Calculated properties

With HSE06, we obtain for YScIn2N4 (yttrium scandium indium nitride) (No. 99) (-1% isotropic strain within the (001) plane) a cell volume per atom of 13 Å³/atom.